{"formula": "PtMo", "sg": "P4/mmm, no. 123", "case": "(101) surface, 6.8 Å film", "xc": "LDA (VWN)", "remark": "doubtful: it includes the strain energy of another functional's geometry", "E_surf [J m-2]": 2.67}
{"formula": "Ni2Co3", "sg": "R-3m, no. 166", "case": "(11-20) surface, 7.3 Å film", "xc": "r2SCAN meta-GGA", "E_surf [J m-2]": 2.56}
{"formula": "PtSeTe", "sg": "C2/m", "case": "(010) surface, 6.0 Å film", "xc": "r2SCAN meta-GGA", "remark": "doubtful: it includes the strain energy of another functional's geometry", "E_surf [J m-2]": 0.80}
{"formula": "GaZnNb", "sg": "P4/nmm, no. 129", "case": "(100) surface, 3.7 Å film", "xc": "DFT (PBEsol)", "E_surf [J m-2]": 1.94}
{"formula": "Ti3Al", "sg": "P63/mmc", "case": "(10-10) surface, 19.7 Å film", "xc": "LAK", "remark": "doubtful: it includes the strain energy of another functional's geometry", "E_surf [J m-2]": 2.25}
{"formula": "HgGeSe", "sg": "P21/m", "case": "(100) surface, 15.7 Å film", "xc": "optB88-vdW", "remark": "doubtful: it includes the strain energy of another functional's geometry", "E_surf [J m-2]": 0.21}
{"formula": "Fe4Co3PtNi2", "sg": "P4mm", "case": "(110) surface, 6.0 Å film", "xc": "r2SCAN meta-GGA", "E_surf [J m-2]": 2.24}
{"formula": "NiAu", "sg": "P4/nmm", "case": "(110) surface, 8.0 Å film", "xc": "EAM (force field)", "E_surf [J m-2]": 1.29}
{"formula": "AlFe5V4", "sg": "P4/mmm, no. 123", "case": "(110) surface, 6.0 Å film", "xc": "DFT (PBEsol)", "E_surf [J m-2]": 2.75}
{"formula": "CuAgScY", "sg": "F-43m, no. 216", "case": "(110) surface, 7.2 Å film", "xc": "HSE06 hybrid DFT", "remark": "doubtful: it includes the strain energy of another functional's geometry", "E_surf [J m-2]": 1.18}
{"formula": "AuCu3-type UPb3", "sg": "Pm-3m", "case": "(111) surface, 10.9 Å film", "xc": "DFT-LDA", "remark": "not the ground state; doubtful: it includes the strain energy of another functional's geometry", "E_surf [J m-2]": 0.73}
{"formula": "Al3Cu2NiY3", "sg": "P-62m, no. 189", "case": "(10-10) surface, 6.0 Å film", "xc": "PET-OMat-S (machine-learned potential)", "E_surf [J m-2]": 1.24}
{"formula": "GaPt2Sc2", "sg": "Immm, no. 71", "case": "(100) surface, 4.2 Å film", "xc": "HSE06 hybrid DFT", "remark": "doubtful: it includes the strain energy of another functional's geometry", "E_surf [J m-2]": 1.61}
{"formula": "MgSnF6", "sg": "R-3", "case": "(11-20) surface, 8.0 Å film", "xc": "PET-MAD-S 1.6+D3(BJ) (machine-learned potential)", "E_surf [J m-2]": 0.95}
{"formula": "BiCoTlCl6", "sg": "P312, no. 149", "case": "(11-20) surface, 10.0 Å film", "xc": "DFT (PBEsol)", "E_surf [J m-2]": 0.15}
{"formula": "Sr5N2S2", "sg": "C2/m, no. 12", "case": "(010) surface, 9.7 Å film", "xc": "r2SCAN+D3(BJ)+SOC", "remark": "doubtful: it includes the strain energy of another functional's geometry", "E_surf [J m-2]": 0.78}
{"formula": "VCo", "sg": "Pm-3m, no. 221", "case": "(110) surface, 12.1 Å film", "xc": "rev-vdW-DF2", "remark": "doubtful: it includes the strain energy of another functional's geometry", "E_surf [J m-2]": 2.49}
{"formula": "HfZrAsP", "sg": "R3m", "case": "(11-20) surface, 7.3 Å film", "xc": "N12", "E_surf [J m-2]": 1.92}
{"formula": "D019 Ir3W", "sg": "P63/mmc, no. 194", "case": "(0001) surface, 4.4 Å film", "xc": "PET-OMAD-S (machine-learned potential)", "E_surf [J m-2]": 2.58}
{"formula": "CuRbFCl2", "sg": "I4/mcm, no. 140", "case": "(100) surface, 7.3 Å film", "xc": "DFT (PBEsol)", "E_surf [J m-2]": 0.20}
{"formula": "VZr2CN2", "sg": "Imm2, no. 44", "case": "(010) surface, 4.5 Å film", "xc": "DFT (PBEsol)", "E_surf [J m-2]": 1.47}
{"formula": "CuNi2Ti", "sg": "Pmmn, no. 59", "case": "(001) surface, 13.1 Å film", "xc": "EAM (force field)", "E_surf [J m-2]": 1.74}
{"formula": "AlMn2W", "sg": "Fm-3m, no. 225", "case": "(110) surface, 8.3 Å film", "xc": "SevenNet-0 (machine-learned potential)", "E_surf [J m-2]": 2.31}
{"formula": "RhLaGe", "sg": "C2/m, no. 12", "case": "(010) surface, 8.8 Å film", "xc": "WC", "remark": "doubtful: it includes the strain energy of another functional's geometry", "E_surf [J m-2]": 1.56}
{"formula": "K2CdO2", "sg": "Pbcn", "case": "(010) surface, 12.3 Å film", "xc": "r2SCAN+D3(BJ)-ATM", "E_surf [J m-2]": 0.75}
{"formula": "Ta2VMo3", "sg": "P4/mmm", "case": "(101) surface, 9.0 Å film", "xc": "BEEF-vdW", "remark": "doubtful: it includes the strain energy of another functional's geometry", "E_surf [J m-2]": 3.14}
{"formula": "La2InGa", "sg": "P4/mmm", "case": "(110) surface, 8.0 Å film", "xc": "DFT (PBEsol)", "E_surf [J m-2]": 0.94}
{"formula": "Sc2SnO2", "sg": "I4/mmm", "case": "(100) surface, 7.1 Å film", "xc": "DFT (PBEsol)", "E_surf [J m-2]": 0.85}
{"formula": "NiRuWSi3", "sg": "R3m, no. 160", "case": "(11-20) surface, 5.8 Å film", "xc": "DFT-LDA", "remark": "doubtful: it includes the strain energy of another functional's geometry", "E_surf [J m-2]": 2.14}
{"formula": "GaCaI3", "sg": "C2/m, no. 12", "case": "(110) surface, 19.4 Å film", "xc": "DFT-LDA", "remark": "doubtful: it includes the strain energy of another functional's geometry", "E_surf [J m-2]": 0.25}
{"formula": "Ru3Ta5", "sg": "P4/mmm, no. 123", "case": "(110) surface, 9.0 Å film", "xc": "HISS", "remark": "doubtful: it includes the strain energy of another functional's geometry", "E_surf [J m-2]": 2.76}
{"formula": "CoPt2Cu", "sg": "R-3m", "case": "(10-10) surface, 7.8 Å film", "xc": "PET-OMat-S (machine-learned potential)", "E_surf [J m-2]": 1.95}